DFT results

[r2SCAN+rVV10] tetragonal zinc indium antimonide (Zn2InSb2) (I4/mmm): first-neighbor distance r(Zn–Sb) = 2.72 Å, first-neighbor distance r(In–Sb) = 3.46 Å
[DFT-r2SCAN] rhombohedral SrLa2Y intermetallic (R3m): first-neighbor distance r(La–Y) = 3.67 Å, Sr–Sr nearest-neighbor distance = 3.85 Å
[DFT-r2SCAN] monoclinic palladium gallium silicide (Pd8GaSi2) (C2/m): first-neighbor distance r(Pd–Si) = 2.35 Å, first-neighbor distance r(Pd–Ga) = 2.51 Å
[r2SCAN+rVV10] Pr6CoBr10 (P-1): first-neighbor distance r(Pr–Co) = 2.65 Å, first-neighbor distance r(Pr–Br) = 2.90 Å
[r2SCAN+U] triclinic SrCaCu(PO4)2 (P-1): first-neighbor distance r(P–O) = 1.51 Å, first-neighbor distance r(Cu–O) = 1.93 Å, first-neighbor distance r(Ca–O) = 2.27 Å, first-neighbor distance r(Sr–O) = 2.50 Å
[DFT-r2SCAN] YMg6Cu6 (Immm): Cu–Cu nearest-neighbor distance = 2.58 Å, first-neighbor distance r(Mg–Cu) = 2.67 Å, first-neighbor distance r(Y–Mg) = 3.07 Å
[DFT-r2SCAN] orthorhombic titanium tantalum phosphide (Ti5Ta5P6) (Amm2): first-neighbor distance r(Ti–P) = 2.48 Å, first-neighbor distance r(Ta–P) = 2.50 Å, Ti–Ti nearest-neighbor distance = 2.53 Å
[DFT-r2SCAN] rhombohedral LaNiGa2 intermetallic (R-3m): first-neighbor distance r(Ni–Ga) = 2.46 Å, first-neighbor distance r(La–Ga) = 3.16 Å